formula & space group & system & functional & result \\
\hline
rhombohedral Pb₅S₂Se₃ & R3̄m, rhombohedral & - & GGA-PBEsol & heat of formation -0.55 eV per atom \\
cubic NbCo₂Cu & Fm3̄m, cubic & under biaxial strain of -0.75% in the (001) plane & AM05 & electronic DOS in a window of about ±0.2 eV centered on the Fermi energy 0.374 states/eV per atom; mean Fermi velocity ⟨vF⟩ 3.531 10⁵ m/s; total energy per atom referenced to zero strain 0.405 meV per atom; mean biaxial stress (tension positive) -0.296 GPa \\